Mo diffusion in bulk hcp Ru by RPBE (remark: the same calculation in r2SCAN missed its lab check) -> migration barrier of the pair of substitutional Mo and a vacancy on Ru sites 2.25 eV